Computed values

Ta/Al(111) (single adatom, 3% biaxial tensile strain)
functional: transition-state theory on r2SCAN+rVV10
remark: not checked against measurements; the prefactor is assumed, and may be tenfold off
rate per path of hopping in the easiest direction (25 °C): 1.4e+06 s⁻¹
rate per path of hopping in the easiest direction (100 °C): 3.8e+07 s⁻¹
rate per path of hopping in the easiest direction (250 °C): 1.8e+09 s⁻¹
rate per path of hopping in the easiest direction (400 °C): 1.6e+10 s⁻¹

hydroxylated rutile SnO2(110) with 4.7 terminal OH and 4.7 μ-OH per nm², reaction O-SnMe3* + H2O → O-SnMe2(OH)* + CH4 (co-reactant's ligand exchange; following O-H* + SnMe4 → O-SnMe3* + CH4; the grafted Sn is bonded to one O of the surface), in-plane supercell area 1.29 nm²
functional: RPBE//r2SCAN+rVV10
remark: not checked against measurements; sensitive to the slab's thickness
adsorption energy before reaction (negative if bound): -0.27 eV

intermetallic TiAl (P4/mmm, no. 123), chlorine trapped by the aluminum vacancy
functional: RPBE on rescaled r2SCAN geometries
remark: not checked against measurements; run without spin, though r2SCAN would give the crystal moments
log10 of the vacancies per host atom needed to trap half of the Cl (100 °C): -44.7
log10 of the vacancies per host atom needed to trap half of the Cl (400 °C): -25.2
log10 of the vacancies per host atom needed to trap half of the Cl (800 °C): -16.1

amorphous Ga-Zn oxide (Ga:Zn = 2:1), Zn atom (bonded to 5 O; 3.62 Å from the defect) at an O vacancy holding one H (charge -1; as H on metal; the missing O was bonded to 2 Ga and 1 Zn; nearest metals Ga at 1.4 Å, Zn at 1.8 Å, Ga at 2.2 Å, Ga at 3.1 Å and Ga at 3.2 Å)
functional: r2SCAN meta-GGA
remark: such values missed their lab check; a learned potential made the glass; metals trap two of the electrons; the sign means little, as η is near 1
quadrupole coupling C_Q of ⁶⁷Zn: -17.7 MHz
field-gradient asymmetry η: 0.90

O-vacancy defect near the interface of an amorphous La2O3 film on amorphous SiO2, layer: amorphous SiO2, distance from interface 1: 3.3 Å, bonded atoms: 2 Si
functional: HSE06 hybrid DFT
remark: one site in one model; a metastable level; this method missed its lab check
transition level above valence band of amorphous La2O3 (+2/+1): 1.12 eV
transition level below conduction band of amorphous La2O3 (+2/+1): 3.60 eV
transition level above valence band of amorphous SiO2 (+2/+1): 3.14 eV
transition level below conduction band of amorphous SiO2 (+2/+1): 4.33 eV
transition level above valence band of amorphous La2O3 (+1/0): 0.27 eV
transition level below conduction band of amorphous La2O3 (+1/0): 4.45 eV

oxidative attack of aqueous HO2⁻ on the Si–Ge bond of the Si(GeH3)2F–GeH3 cluster model of SiGe, microsolvated by 3 additional H2O, c(etchant) = 1 mol/L, oxidation in multiple steps
functional: ωB97M-V/SMD//B3LYP-D4
remark: this method missed its lab check; another of the molecules may react from a side branch more easily; ωB97M-V's barriers for Ge and SiGe are far above those from measured etch rates
Gibbs energy barrier at 25 °C (largest rise from the reactants or any minimum reached first): 32.0 kJ/mol
log10 of the Eyring rate per bond in s⁻¹ (25 °C, 1 mol/L of etchant): 7.2

Ga–As bond-breaking reaction of the GaAs model cluster Ga(OH)2(H2O)-AsH2 with AcOH in water, with 3 extra explicit water molecules and 1 M etchant, route where the new group first attaches to the metal
functional: PBE0-D3(BJ)/SMD//B3LYP-D4
remark: this method missed its lab check; the change with temperature is unreliable; the metal has fewer neighbors than in many solids, so may react far more easily than its film; the metal may hold too few waters; ωB97M-V's barriers on metals are below measured ones
log10 of the Eyring rate per bond in s⁻¹ (80 °C, 1 mol/L of etchant): 3.2

Mo at the Σ9 (221)[1-10] symmetric tilt boundary in face-centred cubic Ir, substitutional at Ir site, 1.13 solute atoms/nm²
functional: LAK + Landauer transport
remark: the same calculation in r2SCAN missed its lab check on pure metals' clean boundaries; may not be converged
specific resistance added to the clean boundary's: 0.052 fΩ m²
specific resistance: 0.726 fΩ m²
mean electron reflection probability: 58.3 %
Landauer conductance per area: 0.8025 ×10¹⁵ S/m²

hydrolytic cleavage of the silicon–nitrogen bond of the SiCN model compound SiF3-N(CH3)2 by H3O⁺ in aqueous acid, 3 extra explicit H2O, [etchant] = 1 M, associative pathway
functional: PBE0-D3(BJ)/SMD//B3LYP-D4
remark: this method missed its lab check
Gibbs energy of the reactant complex relative to the separated reactants (25 °C): 34.6 kJ/mol
Gibbs energy of the first transition state relative to the separated reactants (Si-O forms and H transfer, 25 °C): 49.2 kJ/mol
Gibbs energy of the intermediate relative to the separated reactants (adduct, 25 °C): -32.9 kJ/mol
Gibbs energy of the second transition state relative to the separated reactants (Si-N breaks and H transfer, 25 °C): 13.5 kJ/mol
Gibbs energy of the product complex relative to the separated reactants (25 °C): -83.1 kJ/mol

Si0.5Ge0.5(100), with OH on each dimer's Si and H on its Ge, on alternate sides of the row, O atom (bonded to 2 Si of the surface) of adsorbed atomic O, coverage 0.82 per nm²
functional: r2SCAN ΔSCF on r2SCAN+rVV10 geometries
remark: not checked against measurements; one random arrangement of the alloy; a bond of the surface opens
core-level O 1s binding-energy shift (relative to O bonded to 2 H in gaseous H2O): -4.29 eV
initial-state part of the O 1s shift (relative to O bonded to 2 H in gaseous H2O): 0.00 eV
final-state (screening) part of the O 1s shift (relative to O bonded to 2 H in gaseous H2O): -4.29 eV

capacitor at V = 0 (film: wurtzite Al0.67Sc0.33N (0001), both electrodes: TiN (111) with Ti termination), 8 cation planes, ordered zigzag-chain alloy, strained rock-salt TiN (film lattice), abrupt monodomain, Pt replacing the metal of the top electrode's first plane, P toward the top interface
functional: RPBE on r2SCAN+rVV10 geometries
remark: the same calculation in HSE06 missed its lab check; the electrode is strained by up to 5.6%; an electrode reconstructed
electron barrier (interface that the polarization points away from): 0.59 eV
electron barrier (interface that the polarization points toward): 2.09 eV
hole barrier (interface that the polarization points away from): 2.44 eV
hole barrier (interface that the polarization points toward): 0.94 eV

an O vacancy with added H near the interface of Al2SiO5 on GaN(0001), 1.1 Å into the amorphous Al2SiO5 from interface 2, the N face, (000-1), of GaN against Al2SiO5
functional: r2SCAN meta-GGA
remark: one site in one model; a lower structure may be missing; the passivant doesn't stay bonded at the defect; includes a wider rearrangement of the stack; its depth differs with its charge; not checked against measurements
binding energy (positive if bound) relative to a free H atom (Fermi level at the VBM of GaN): 4.71 eV
binding energy (positive if bound) relative to a free H atom (Fermi level at mid-gap of GaN): 3.53 eV